Calculated properties

PtSnTe3S in #156
functional: PBEsol
density of states within about 0.2 eV of the Fermi level: 0.507 states/eV per atom

ZrNi2Si2 in #139, uniaxial strain ε = -0.75% along [001]
functional: r²SCAN+rVV10
density of states within about 0.2 eV of the Fermi level: 0.519 states/eV per atom
energy relative to the unstrained cell: 0.415 meV/atom
uniaxial stress, positive in tension: -1.409 GPa

IrNi4Zn5 in #123
functional: HISS
density of states within about 0.2 eV of the Fermi level: 0.258 states/eV per atom

TaVSn2 in #107, external pressure of 1 GPa
functional: r²SCAN+rVV10+SOC
density of states within about 0.2 eV of the Fermi level: 0.778 states/eV per atom
mean Fermi velocity: 3.120 10⁵ m/s

B1 scandium monosulfide, uniaxial strain ε = -0.75% along [001]
functional: optB86b-vdW
density of states within about 0.2 eV of the Fermi level: 0.525 states/eV per atom
mean Fermi velocity: 7.286 10⁵ m/s
energy relative to the unstrained cell: 0.921 meV/atom
uniaxial stress, positive in tension: -2.093 GPa

InAl3N2As2 in #156, +1% biaxial strain in (11-20), no Poisson relaxation
functional: PBEsol
density of states within about 0.2 eV of the Fermi level: 0.093 states/eV per atom
energy relative to the unstrained cell: 2.507 meV/atom
mean in-plane stress, positive in tension: 2.232 GPa

In2NAs in #156, +3% biaxial strain in (10-10), no Poisson relaxation
functional: HSE06
density of states within about 0.2 eV of the Fermi level: 0.134 states/eV per atom

Ni6In2N in #225
functional: SOGGA
remark: doubtful: the average over energy may be far from the value at the Fermi level itself, and can even change the other way
density of states within about 0.2 eV of the Fermi level: 0.660 states/eV per atom

Sc2TiN3 in Immm
functional: BEEF-vdW
density of states within about 0.2 eV of the Fermi level: 0.260 states/eV per atom

TiTa2C2 in #71, in the HfTa2C2 lattice
functional: HSEsol
density of states within about 0.2 eV of the Fermi level: 0.276 states/eV per atom

La3Zr2N4 in #164
functional: OFR2
density of states within about 0.2 eV of the Fermi level: 0.419 states/eV per atom

CaTiPt2In in #119
functional: HISS
density of states within about 0.2 eV of the Fermi level: 0.697 states/eV per atom
elastic constant C11: 100.9 GPa
elastic constant C12: 116.6 GPa
elastic constant C13: 104.6 GPa
elastic constant C33: 195.9 GPa
elastic constant C44: 17.05 GPa

ordered Ta1.5Nb1.5Ir in #25
functional: optB88-vdW
density of states within about 0.2 eV of the Fermi level: 0.580 states/eV per atom

HfAu5Al in #123
functional: LDA
density of states within about 0.2 eV of the Fermi level: 0.481 states/eV per atom

Sn2GeSi5 in P3m1, +0.8% biaxial strain in the (0001) plane
functional: PBEsol
remark: doubtful: the average over energy may be far from the value at the Fermi level itself, and can even change the other way
density of states within about 0.2 eV of the Fermi level: 0.102 states/eV per atom

MnFe2Ni in #139, +2% biaxial strain in (001), no Poisson relaxation
functional: HSE12s
remark: doubtful: the run may have ended in a false, metastable or unconverged electronic or spin state
density of states within about 0.2 eV of the Fermi level: 0.540 states/eV per atom
spin polarisation near the Fermi level: -57.23 %
energy relative to the unstrained cell: 7.820 meV/atom

Zn4Si in I4/m, on the lattice of Al4Si
functional: HISS
density of states within about 0.2 eV of the Fermi level: 0.266 states/eV per atom

CaAuSi in P-6m2
functional: LDA
remark: doubtful: it relaxed to a cell whose proportions differ from the given one's by over 8%
density of states within about 0.2 eV of the Fermi level: 0.408 states/eV per atom
mean Fermi velocity: 6.533 10⁵ m/s

MnFeCoSn in #47
functional: WC
density of states within about 0.2 eV of the Fermi level: 1.024 states/eV per atom
mean Fermi velocity: 1.793 10⁵ m/s
spin polarisation near the Fermi level: -46.17 %
largest spin moment on one atom: 2.823 μB

ordered Sn0.125Ge0.125Si0.75 in #146
functional: OFR2
density of states within about 0.2 eV of the Fermi level: 0.143 states/eV per atom

ZnIn in P63/mmc
functional: r2SCAN
density of states within about 0.2 eV of the Fermi level: 0.290 states/eV per atom
mean Fermi velocity: 12.58 10⁵ m/s
Drude plasma energy (mean over directions): 8.279 eV
Drude plasma energy (in the basal plane): 8.345 eV
Drude plasma energy (along c): 8.143 eV
resistivity times mean free path, ρλ (mean over directions): 10.04 10⁻¹⁶ Ω m²

CrSeTe in #156
functional: MS2
density of states within about 0.2 eV of the Fermi level: 0.431 states/eV per atom
mean Fermi velocity: 5.366 10⁵ m/s
spin polarisation near the Fermi level: 34.45 %
largest spin moment on one atom: 2.786 μB

ZrMo2N in P4/nmm, on the lattice of ZrNb2N
functional: MS-B86bl
density of states within about 0.2 eV of the Fermi level: 0.607 states/eV per atom

NiPd3Co4 in C222
functional: PBEsol
density of states within about 0.2 eV of the Fermi level: 1.154 states/eV per atom
spin polarisation near the Fermi level: -72.65 %
shear modulus (Hill average): 85.13 GPa
Young's modulus (Hill average): 225.8 GPa
largest spin moment on one atom: 1.877 μB
Poisson's ratio (Hill average): 0.326

Y2Cu2GeSn in P-6m2, on the lattice of La2Cu2GeSn
functional: PBEsol
density of states within about 0.2 eV of the Fermi level: 0.479 states/eV per atom

MgLa2 in #63
functional: optB86b-vdW
density of states within about 0.2 eV of the Fermi level: 1.103 states/eV per atom

Co2PdPt5 in #139
functional: AM05
density of states within about 0.2 eV of the Fermi level: 1.464 states/eV per atom
spin polarisation near the Fermi level: -48.77 %
largest spin moment on one atom: 1.956 μB

TiPtS3Te in #156
functional: rVV10
density of states within about 0.2 eV of the Fermi level: 0.301 states/eV per atom
shear modulus (Hill average): 22.05 GPa
Young's modulus (Hill average): 56.36 GPa
elastic constant C11: 125.3 GPa
elastic constant C12: 39.55 GPa
elastic constant C13: 18.91 GPa

ScPt6Zn in #123
functional: r²SCAN+SOC
density of states within about 0.2 eV of the Fermi level: 0.716 states/eV per atom

Pt6InGe in #123
functional: HSE06
density of states within about 0.2 eV of the Fermi level: 0.390 states/eV per atom

Ti2ZnN in #194
functional: HISS
density of states within about 0.2 eV of the Fermi level: 0.308 states/eV per atom

Sc2ZrRu3Si3 in Amm2
functional: LAK
density of states within about 0.2 eV of the Fermi level: 0.308 states/eV per atom